{"formula": "triclinic CaMo2O4", "sg": "P-1", "xc": "HSE06", "magnetic moment [μ_B/atom]": 0.0}
{"formula": "Ba6Sr3Pb3Cu6Sn6Sb2S32", "sg": "P1", "xc": "HSE06", "theoretical energy band gap [eV]": 2.2}
{"formula": "NaBaCu2Sb2", "sg": "P-3m1", "case": "(10-11) surface", "xc": "r2SCAN+rVV10", "remark": "perhaps lowered by a distortion", "γ_surf [J/m^2]": 0.6}
{"formula": "cubic MgCd3Se4", "sg": "P-43m", "xc": "r²SCAN", "E_form [eV atom⁻¹]": -0.9}
{"formula": "rhombohedral Lu6IrO12", "sg": "R-3", "xc": "r²SCAN", "atomic volume [A^3/atom]": 13}
{"formula": "tetragonal ZnNiO2", "sg": "P4/mmm", "case": "temperature: 300, grain: 20", "xc": "Boltzmann equation in r2SCAN+U", "mean relative phonon linewidth at 300 K (BTE, r2SCAN+U) [%]": 3.20, "κC/(κP + κC) at T = 300 K (r2SCAN+U phonon BTE) [%]": 1.83}
{"formula": "cubic AgBiSe2", "sg": "Fd-3m", "case": "temperature: 300", "xc": "Boltzmann equation in r2SCAN+rVV10", "⟨Γ/ω⟩ (phonon BTE, r2SCAN, 300 K) [%]": 11.69}
{"formula": "trigonal Sc3P2S (01-12)", "sg": "P-3m1", "xc": "r²SCAN", "γ_surf [J/m^2]": 0.8}
{"formula": "tetragonal Zr2O3S", "sg": "P4/nmm", "xc": "r2SCAN with independent particles and HSE06's gap, at 589 nm", "Δn at 589 nm (for hν < direct Eg)": 0.053, "sub-direct-gap refractive index n(589 nm)": 2.79}
{"formula": "rhombohedral Ni4SiTe2", "sg": "R-3m", "xc": "r²SCAN", "E_form [eV atom⁻¹]": -0.3}
{"formula": "monoclinic Bi2FeInO6", "sg": "P2_1/c", "xc": "r2SCAN+U", "maximum atomic magnetic moment μ_max [μ_B]": 4.01, "net magnetization [T]": 0.00, "FM stabilisation energy against the most favourable competing order [meV per magnetic atom]": -15.1}
{"formula": "tetragonal Ag2CdGeTe4", "sg": "I-4", "case": "temperature: 600, bands: hse06, carriers: electrons, doping: 19", "xc": "AMSET without the carriers' screening of phonons (r2SCAN's bands fitted to HSE06's, with spin-orbit coupling)", "Fröhlich scattering fraction for electrons in the impurity-free crystal at 600 K [%]": 88, "polar optical phonon scattering rate of electrons in the pure crystal at 600 K [per ps]": 26.1, "σ (AMSET, ne = 10¹⁹ cm⁻³, T = 600 K) [S/cm]": 275, "S (AMSET, ne = 10¹⁹ cm⁻³, T = 600 K) [μV K⁻¹]": -188}
{"formula": "Os2O3Br4", "sg": "Pmmm", "xc": "r2SCAN+rVV10", "maximum atomic magnetic moment μ_max [μ_B]": 0.38, "net magnetization [T]": 0.00, "absolute spin polarisation at the Fermi level [%]": 0.00, "FM stabilisation energy against the most favourable competing order [meV per magnetic atom]": -25}
{"formula": "rhombohedral AgIn3Te5", "sg": "R3", "xc": "r2SCAN+rVV10", "atomic volume [A^3/atom]": 34}
{"formula": "monoclinic TiGeO4", "sg": "P2_1/c", "xc": "r²SCAN", "E_form [eV atom⁻¹]": -2.5}
{"formula": "triclinic In5SnO6(OH)6", "sg": "P1", "xc": "r²SCAN", "E_form [eV atom⁻¹]": -1.5}
{"formula": "Ca5Tm10H4O10F16", "sg": "P-3m1", "xc": "r²SCAN", "frequency shift per unit pressure of the highest Gamma-point phonon [cm⁻¹ per GPa]": 29.06, "mode Grüneisen parameter γi for the highest zone-centre optical mode": 2.93, "pressure coefficient of the highest-frequency Raman-active mode [cm⁻¹ per GPa]": 29.06, "minimum Grüneisen parameter of zone-center modes above 50 cm⁻¹": 0.41, "bulk modulus under hydrostatic pressure [GPa]": 105, "frequency of the highest optical mode at q = 0 neglecting LO–TO splitting [cm⁻¹]": 1038}
{"formula": "tetragonal Ba3MgCd5As6", "sg": "I-4m2", "case": "carriers: both", "xc": "HSE06 with spin-orbit coupling where it matters, at 300 K", "conduction-band DOS effective mass from HSE06 [m₀]": 0.48, "HSE06 hole DOS mass [m₀]": 0.44}
{"formula": "trigonal LiYCd2Te4", "sg": "P-3m1", "xc": "r2SCAN+rVV10", "atomic volume [A^3/atom]": 32}
{"formula": "LiTi2CO2", "sg": "P-3m1", "xc": "r²SCAN", "magnetic moment [μ_B/atom]": 0.0}
{"formula": "rhombohedral BaSrSiO3(CN2)", "sg": "R3c", "xc": "r²SCAN", "theoretical lowest direct bandgap [eV]": 3.93, "theoretical band-gap energy (incl. SOC) [eV]": 3.91}
{"formula": "monoclinic Na5Cu3Ti4O12", "sg": "C2/m", "xc": "r2SCAN+U, of the electrons alone, at long wavelengths", "optical anisotropy Δn": 0.260, "refractive index n": 2.182}
{"formula": "tetragonal YBiO3", "sg": "P4/nmm", "xc": "r2SCAN+rVV10", "atomic volume [A^3/atom]": 15}
{"formula": "trigonal HgMoAsPSe2", "sg": "P3m1", "xc": "an optimally tuned hybrid with spin-orbit coupling", "theoretical energy band gap [eV]": 1.1}